DFT results

When Al3 Ga5 P2 Sb6 (space group Pm) is calculated with PET-OMat-S (machine-learned potential), the volume is 27.7 Å³/atom.